methylated amorphous SiO₂ as a model for SiOCH, with 2.8 Si–CH₃ nm⁻² and 1.4 OH nm⁻², reaction tBuCOOH → O2CtBu* + H* (by O-H scission, opening one of the surface's Si-O bonds; tBuCOOH = pivalic acid), 1.45 nm² surface unit cell, gas-phase pressure of 10 Pa
functional: transition-state theory on r2SCAN+rVV10
remark: this method missed its lab check on sticking probabilities; one patch of a glass that a learned potential made; the product can fall back, so it assumes a further step that takes 1 s; the slab may have a lower form; with estimated vibrations
log10(r_net / s⁻¹) per site at 150 °C, competing reactions neglected: -5.9
log10(r_net / s⁻¹) per site at 250 °C, competing reactions neglected: -7.4
log10(r_net / s⁻¹) per site at 350 °C, competing reactions neglected: -8.6
log10(r_net / s⁻¹) per site at 450 °C, competing reactions neglected: -9.4